Compound & Method & Remark & Result \\
\hline
amorphous W$_{4}$Si alloy & r²SCAN & a learned potential made the glass & isochoric specific heat capacity from harmonic phonons at 100 K 0.103 J/g·K; isochoric specific heat capacity from harmonic phonons at 150 K 0.128 J/g·K; isochoric specific heat capacity from harmonic phonons at 200 K 0.140 J/g·K; isochoric specific heat capacity from harmonic phonons at 250 K 0.147 J/g·K; isochoric specific heat capacity from harmonic phonons at 300 K 0.152 J/g·K; isochoric specific heat capacity from harmonic phonons at 400 K 0.157 J/g·K \\
a-Si$_{32.1}$Al$_{9}$O$_{21.2}$N$_{37.7}$ & r²SCAN+rVV10 & a learned potential made the glass; this method failed its lab check; its conductivities tend to be low & harmonic (Allen-Feldman) thermal conductivity at 100 K 0.476 W m-1 K-1; harmonic (Allen-Feldman) thermal conductivity at 150 K 0.757 W m-1 K-1; harmonic (Allen-Feldman) thermal conductivity at 200 K 0.973 W m-1 K-1; harmonic (Allen-Feldman) thermal conductivity at 250 K 1.14 W m-1 K-1; harmonic (Allen-Feldman) thermal conductivity at 400 K 1.42 W m-1 K-1; harmonic (Allen-Feldman) thermal conductivity at 500 K 1.52 W m-1 K-1 \\
a-Zr-La-Si-Al-O (cation ratio Zr:La:Si:Al = 36:26:26:12) & r²SCAN+rVV10 & a learned potential made the glass & isochoric specific heat capacity from harmonic phonons at 500 K 0.560 J/g·K; isochoric specific heat capacity from harmonic phonons at 600 K 0.583 J/g·K \\
amorphous Al2SiO5 & r²SCAN+rVV10 & a learned potential made the glass & average Born dynamical charge of aluminum 2.79 e; average Born dynamical charge of oxygen -1.76 e; average Born dynamical charge of silicon 3.23 e \\